formula  case  functional  remark  result
gaseous InMe3(CO)  name: carbonyltrimethylindium  G0W0@ωB97X-D3(BJ)//ωB97X-D3(BJ)  not checked against measurements  binding energy of occupied level 8 counted down from the HOMO, degenerate levels counted once 21.5 eV; binding energy of occupied level 9 counted down from the HOMO, degenerate levels counted once 23.4 eV; binding energy of occupied level 10 counted down from the HOMO, degenerate levels counted once 23.5 eV; binding energy of occupied level 11 counted down from the HOMO, degenerate levels counted once 36.5 eV
gaseous NI3  name: nitrogen triiodide  G0W0@ωB97X-D3(BJ)//ωB97X-D3(BJ)  not checked against measurements  binding energy of occupied level 8 counted down from the HOMO, degenerate levels counted once 21.9 eV; binding energy of occupied level 9 counted down from the HOMO, degenerate levels counted once 27.1 eV
gaseous SnCl3(NCO)  name: trichloro(isocyanato)tin  G0W0@ωB97X-D3(BJ)//ωB97X-D3(BJ)  not checked against measurements  binding energy of occupied level 8 counted down from the HOMO, degenerate levels counted once 17.8 eV; binding energy of occupied level 9 counted down from the HOMO, degenerate levels counted once 19.3 eV; binding energy of occupied level 10 counted down from the HOMO, degenerate levels counted once 25.6 eV; binding energy of occupied level 11 counted down from the HOMO, degenerate levels counted once 26.3 eV; binding energy of occupied level 12 counted down from the HOMO, degenerate levels counted once 29.3 eV; binding energy of occupied level 13 counted down from the HOMO, degenerate levels counted once 34.5 eV
gaseous Mg(EtCp)2  name: bis(ethylcyclopentadienyl)magnesium  G0W0@ωB97X-D3(BJ)//ωB97X-D3(BJ)  not checked against measurements  binding energy of occupied level 8 counted down from the HOMO, degenerate levels counted once 13.3 eV; binding energy of occupied level 9 counted down from the HOMO, degenerate levels counted once 13.6 eV; binding energy of occupied level 10 counted down from the HOMO, degenerate levels counted once 14.5 eV; binding energy of occupied level 11 counted down from the HOMO, degenerate levels counted once 15.1 eV; binding energy of occupied level 12 counted down from the HOMO, degenerate levels counted once 15.6 eV; binding energy of occupied level 13 counted down from the HOMO, degenerate levels counted once 16.5 eV